First-principles data

Within r2SCAN, the 96 O atoms in amorphous InGaZnO4 of low density (5.53 g/cm³) (defect-free, quenched sample 4) (remark: not checked against measurements; a learned potential made the glass) is found to have an rms deviation of per-atom initial-state O 1s shifts from their mean of 0.39 eV, a minimum initial-state O 1s binding energy shift relative to the mean of -0.84 eV and a highest O 1s binding energy shift from the atoms' average in the initial-state approximation of 0.95 eV.